First-principles data

compound	space group	system	theory	net moment [μB/atom]
Eu-Ga-Al compound EuGa2Al2	I4/mmm	(1 0 0)-oriented surface, slab thickness = 8.4 Å	GGA-PBEsol	1.42